Simulation summary

Within DFT-r2SCAN, Ti2Pd2Sn [No. 127] (remark: the magnetic order is undecided) is found to have a total magnetic moment per atom of 0.05 μ_B/atom.

Within r2SCAN+rVV10, Tl3AuTeO5 [No. 2] is found to have a total magnetic moment per atom of 0.00 μ_B/atom.

BaSrAuCl2F3 [No. 67] was studied in DFT-r2SCAN, where its total magnetic moment per atom equals 0.00 μ_B/atom.

Within DFT-r2SCAN, Cs3Al2F9 [No. 187] is found to have a total magnetic moment per atom of 0.00 μ_B/atom.

LuNi4In [No. 216] was studied in DFT-r2SCAN, where its total magnetic moment per atom equals 0.00 μ_B/atom.

Mn2Os [No. 62] was studied in DFT-r2SCAN, where its total magnetic moment per atom equals 0.00 μ_B/atom.

KFe2OF5 [No. 71] was studied in r2SCAN+U, where its total magnetic moment per atom equals 0.00 μ_B/atom.

Mn4AsCl5 [No. 157] was studied in r2SCAN+U, where its total magnetic moment per atom equals 0.00 μ_B/atom.

Within DFT-r2SCAN, GdCo2Be2 [No. 139] is found to have a total magnetic moment per atom of 0.00 μ_B/atom.

La2Pd6Ge [No. 225] was studied in DFT-r2SCAN, where its total magnetic moment per atom equals 0.00 μ_B/atom.

Within DFT-r2SCAN, LuNi2Al [No. 216] is found to have a total magnetic moment per atom of 0.00 μ_B/atom.

ScTaC2 [No. 194] was studied in DFT-r2SCAN, where its total magnetic moment per atom equals 0.00 μ_B/atom.

Cs3AgSn4 [No. 44] was studied in DFT-r2SCAN, where its total magnetic moment per atom equals 0.00 μ_B/atom.

Cu2SiS3 [Imm2] was studied in DFT-r2SCAN, where its total magnetic moment per atom equals 0.00 μ_B/atom.

Within DFT-r2SCAN, Cs2AgBiI6 [No. 87] is found to have a total magnetic moment per atom of 0.00 μ_B/atom.

AgCaScTe3 [No. 63] was studied in r2SCAN+rVV10, where its total magnetic moment per atom equals 0.00 μ_B/atom.

Within r2SCAN+rVV10, NiSe6Br2 [P-1] is found to have a total magnetic moment per atom of 0.00 μ_B/atom.

RbMo2O6 [Cmmm] was studied in DFT-r2SCAN, where its total magnetic moment per atom equals 0.00 μ_B/atom.

Within DFT-r2SCAN, GdYB8 [No. 65] is found to have a total magnetic moment per atom of 0.00 μ_B/atom.

MgTeO3 [No. 148] was studied in DFT-PBE, where its total magnetic moment per atom equals 0.00 μ_B/atom.

Within DFT-PBE, GeIrTe [No. 14] is found to have a total magnetic moment per atom of 0.00 μ_B/atom.

NiCrF6 [R-3] was studied in r2SCAN+U+rVV10, where its total magnetic moment per atom equals 0.00 μ_B/atom.

LaBe2H7 [No. 205] was studied in DFT-r2SCAN, where its total magnetic moment per atom equals 0.00 μ_B/atom.

K2S2O7 [No. 1] was studied in DFT-HSE06, where its total magnetic moment per atom equals 0.00 μ_B/atom.

Within r2SCAN+D4, TaI4Br [No. 9] is found to have a total magnetic moment per atom of 0.00 μ_B/atom.

Hg3S2I2 [No. 199] was studied in HSE06+D3, where its total magnetic moment per atom equals 0.00 μ_B/atom.

Within r2SCAN+rVV10, pyrite-type MnTe2 is found to have a total magnetic moment per atom of 0.00 μ_B/atom.

Within DFT-r2SCAN, MgNiSn [F-43m] is found to have a total magnetic moment per atom of 0.00 μ_B/atom.

HoPdBi [No. 216] was studied in DFT-PBE (remark: 4f moments left out), where its total magnetic moment per atom equals 0.00 μ_B/atom.

Within r2SCAN+D4, Li3SbSI4 [No. 4] is found to have a total magnetic moment per atom of 0.00 μ_B/atom.

Sr2Co2O5 [No. 38] was studied in r2SCAN+U, where its total magnetic moment per atom equals 0.11 μ_B/atom.

Within DFT-r2SCAN, K2BaOsO6 [R-3] is found to have a total magnetic moment per atom of 0.00 μ_B/atom.